Calculated properties

At the PBEsol level, polar orthorhombic (Pca21) ZrO2 with Tb on 12.5% of the cation sites and compensating vacancies on 3.12% of the O sites (stress-free, one quasi-random Zr28Tb4O62 cell) (remark: not checked against measurements; a more distorted form of the stress-free polar phase is lower) shows an orientationally averaged ε∞ of 5.31.
At the r2SCAN with HSE06 band edges level, an Ir atom occupying a Mg lattice site in ordered Mg0.5Zn0.5O (Pmc2_1, No. 26) (atomically ordered alloy, each species in equilibrium with its pure elemental phase) (remark: not checked against measurements) shows a defect formation energy with EF halfway between the VBM and CBM of 7.45 eV and a most stable charge state with the Fermi level at midgap of 1 e.
According to DD-RSH-CAM, a Bi atom occupying a Mg lattice site in ordered Mg0.5Zn0.5Se (P-4m2, No. 115) (atomically ordered alloy) (remark: this charge state isn't settled) has a minimum Bi–Se interatomic distance in charge state +2 of 2.71 angstrom and a Bi off-site displacement, q = +2 of 0.01 angstrom.
According to r2SCAN+rVV10//rev-vdW-DF2, the reaction cyclo[CH2CH2CH2CH2CH2CH2CH2CH]* → cyclo[CH2CH2CH2CH2CH2CH2CHCH]* + H* on Ir(100) (remark: not checked against measurements) has a reaction energy for separately adsorbed reactants and products of -0.87 eV.
According to HSE06, the Si interstitial in c-BN (defect charge of +2) (remark: from a small supercell, whose images affect the defect strongly) has a nearest-neighbor Si–N distance of 1.67 angstrom, a Si–N stretching force constant for the nearest N atom of 25.9 eV/Å², a 2nd to 3rd shortest Si–N interatomic distance of 1.68 angstrom, a Si–N stretching force constant for the 2nd to 3rd nearest N atoms of 24.5 eV/Å², a separation between silicon and its 4th closest neighboring nitrogen atom of 1.71 angstrom and a Si–N stretching force constant for the 4th nearest N atom of 20.2 eV/Å².
According to PBEsol, polar orthorhombic (Pca21) HfO2 with Al on 6.25% of the cation sites and W on 3.12% of the cation sites (stress-free, one quasi-random Hf29Al2WO64 cell) (remark: not checked against measurements) has an a-axis length of 5.233 angstrom, a lattice parameter b of 4.985 angstrom and a cell length c of 5.023 angstrom.
At the HSE06 on r2SCAN+rVV10 geometries level, antipolar Pbca-Hf0.5Zr0.5O2 with 12.5% of the host cations replaced by gallium and 3.12% of the oxygen sites left vacant to compensate (on a (001) polar-phase template at 0% epitaxial strain, in its own energetically favored orientation, one Hf14Zr14Ga4O62 quasirandom configuration) (remark: not checked against measurements) shows a total energy relative to the ferroelectric orthorhombic (Pca2_1) film of 33.9 meV per formula unit.
At the r2SCAN ΔSCF on r2SCAN+rVV10 geometries level, a Hf atom (bonded to 4 Cl, and to C of the surface) of intact adsorbed HfCl4 on bare diamond(100) with an (2×1) reconstruction of symmetric dimers (adsorbed at an areal density of 0.99/nm²) (remark: not checked against measurements; a lower magnetic state wasn't used; less sure, as electrons probably drifted into a level that the hole pulls down; less sure for a transition metal in a compound) shows a Hf 4f7/2 binding energy shift relative to Hf bonded to 4 Cl in gas-phase HfCl4 of -1.74 eV and a final-state term of ΔBE(Hf 4f7/2) vs. gas-phase HfCl4 (reference Hf bonded to 4 Cl) of -1.61 eV.
According to optB88-vdW//rev-vdW-DF2, the reaction Rh(EtCp)(cod)* → Rh(cyclo[CH2CH2CHCHCH2CHCHCH])(EtCp)* + H* on Rh(111) precovered with 10.2 H per nm² (1.57 nm² cell, cod: 1,5-cyclooctadiene) (remark: the same calculation in rev-vdW-DF2 missed its lab check on clean surfaces' barriers) has an activation barrier relative to the adsorbed reactant of 0.59 eV and a change in apparent activation energy relative to the clean surface, both measured from the gas phase of 0.06 eV.
According to transition-state theory on PBEsol with r2SCAN+rVV10's prefactor, a single F adatom on bare rutile TiO2(110) (remark: the same calculation in r2SCAN+rVV10 missed its lab check on barriers; depends on the slab's thickness) has an adatom hop rate per path along the easy diffusion direction at 25 °C of 1.7e-09 s⁻¹, an adatom hop rate per path along the easy diffusion direction at 100 °C of 3.3e-05 s⁻¹, an adatom hop rate per path along the easy diffusion direction at 250 °C of 2.7 s⁻¹ and an adatom hop rate per path along the easy diffusion direction at 400 °C of 1400 s⁻¹.
According to rev-vdW-DF2, the band of the bend of NH bonded to two Si (the lower in wavenumber of 2 such; one mode per cell) at the reacting site before the step N-H* + Ru(EtCp)(dmpd) → N-Ru(EtCp)* + Hdmpd (dmpd = 2,4-dimethylpentadienyl) on β-Si3N4(0001) surface terminated with 6.0 NH2 and 6.0 NH per nm² (computational cell 1.5 nm² in area) (remark: not checked against measurements; less sure, as it couples to atoms that were held) has an IR intensity per cell from the dynamic dipole normal to the surface of 0.0 km/mol.
According to rev-vdW-DF2, the band of the antisymmetric N-H stretch of hydrogen-bonded NH2 bonded to Al and Hf (one mode per cell) at the reacting site after the step N-H* + N-Hf(NH2)3* → (N)2Hf(NH2)2* + NH3 (earlier: HfCl4 binds at N-H and loses Cl as HCl, then NH3 replaces the grafted group's Cl with NH2, releasing HCl (three times)) on AlN(10-10) with NH2 and H coadsorbed one per site on all first-layer Al and N atoms respectively (computational cell 0.9 nm² in area) (remark: not checked against measurements; the product may have lower forms) has an IR intensity per cell from the dynamic dipole normal to the surface of 0.3 km/mol.
According to transition-state theory on PBEsol with r2SCAN+rVV10's prefactor, an isolated Ni adatom on a 1T-PtS2 monolayer (remark: the same calculation in r2SCAN+rVV10 missed its lab check on barriers) has an adatom hop rate per path along the easy diffusion direction at 25 °C of 4.6e+06 s⁻¹, an adatom hop rate per path along the easy diffusion direction at 100 °C of 6.9e+07 s⁻¹, an adatom hop rate per path along the easy diffusion direction at 250 °C of 1.5e+09 s⁻¹ and an adatom hop rate per path along the easy diffusion direction at 400 °C of 8.3e+09 s⁻¹.
At the RPBE on rescaled r2SCAN geometries level, a free-standing 3.11 nm thick (110) film of CuAl2 (I4/mcm, No. 140) ([001] transport at 300 K, 29-atomic-layer slab with two Al-terminated surfaces, each cleaved 1.35 Å above the underlying Al layer, top side carrying an ordered H adlayer of 4.9 × 10¹⁴ atoms/cm²) (remark: not checked against measurements) shows a G_ball/W of 29.6 G₀/nm, a ballistic conductance normalised to cross-sectional area of 0.724 ×10¹⁵ S/m², a ballistic G/A as a fraction of the bulk value of 0.641, a σ/σ_bulk in the constant relaxation time approximation with τ = τ_bulk of 0.514 and a ballistic conductance relative to the clean film along the same crystal direction of 0.817.
According to r2SCAN on r2SCAN+rVV10 geometries, a polar o-phase (Pca21) Hf0.5Zr0.5O2 (010) film with 6 layers of metal ions and vacuum on both sides (P ∥ c, alt. Hf/Zr planes, O swapped for 2 F on both sides, 2× per side per 27 Å²) (remark: not checked against measurements; the bare film is only metastable; it may have no barrier to the lower form; only metastable) has an energy of the exchange reaction between the bare film and HF, evolving H2O, per O replaced by 2 F (negative if exothermic) of -2.644 eV.
According to B2GP-PLYP-D3(BJ)//ωB97X-D3(BJ), gaseous ScCl2(NEt2) (name: dichloro(diethylamido)scandium) (remark: not checked against measurements) has a vertical ionization potential of 8.39 eV, an adiabatic ionization energy of 7.85 eV, a vertical electron affinity (VEA) of 0.14 eV, an adiabatic electron affinity of 0.97 eV and a VDE (anion) of 1.24 eV.